Simulation summary

SrSiO₃ in Pm-3m, cubic, -2.4% uniaxial strain along [110], other dimensions held by r2SCAN meta-GGA => calculated E_gap 4.00 eV
BaMgGa₃ in I-4m2, tetragonal by HSE06 hybrid DFT (remark: without LO-TO splitting) => highest-frequency Γ mode without LO–TO splitting 228 cm^-1
VRhSb in F-43m, cubic, at 5 GPa by HSE06 hybrid DFT => volume 17.9 A^3/atom
MgPt₂Cd in I4/mmm, tetragonal by r2SCAN meta-GGA => density ρ 13.41 g/cm^3, mean nearest-neighbor separation 2.804 Å, lattice constant a 4.173 Å, c lattice constant 7.492 Å, mean distance between the cadmium site and the 12 closest atoms 2.853 Å
MgLi₂SiTe₄ in I-42m, tetragonal by HSE06 hybrid DFT => calculated E_gap 2.26 eV
Mg2As2S4BrCl in Cm by r2SCAN meta-GGA (remark: doubtful) => me* 0.42 m0
YNbSn in P4/nmm, tetragonal by DFT (PBEsol) => min. optical phonon freq. at Γ (imag. as negative) 82.36 cm^-1
CuLa₂N₂ in I4/mmm, tetragonal by PET-MAD-S 1.6 (machine-learned potential) (remark: without LO-TO splitting) => highest-frequency Γ mode without LO–TO splitting 524 cm^-1